Computed values

According to r²SCAN+D4, BiAsO3 [P21/m] has a ΔEf of -1.4 eV atom⁻¹. At the r²SCAN+U level, CuTiO3 [Ibca] shows a ΔEf of -2.2 eV atom⁻¹. According to r²SCAN, Ba2PbSc2S6 [C2/c] has a ΔEf of -2.0 eV atom⁻¹. At the r²SCAN level, Ni3Si2 [Pmmn] shows a ΔEf of -0.4 eV atom⁻¹. Measurements on Ni3Si2 (Cmc21) find a formation enthalpy of -55.5 kcal/mol (298 K). According to rev-vdW-DF2, ZrHI3 [Ima2] has a ΔEf of -0.8 eV atom⁻¹. At the r²SCAN level, GaAl4As5 [I-4] shows a ΔEf of -0.6 eV atom⁻¹. At the r²SCAN level, TbScSe2 [R-3m] shows a ΔEf of -1.9 eV atom⁻¹. According to HSE06, ZnBe3Se4 [I-42m] has a ΔEf of -0.9 eV atom⁻¹.